Computed values

Calculations on La2Au2Zn (space group C2/m) with r2SCAN yield a reflectivity for light of wavelength 450 nm of 52 %, a reflectivity for light of wavelength 550 nm of 59 %, a reflectivity for light of wavelength 633 nm of 65 % and a reflectivity for light of wavelength 650 nm of 66 %.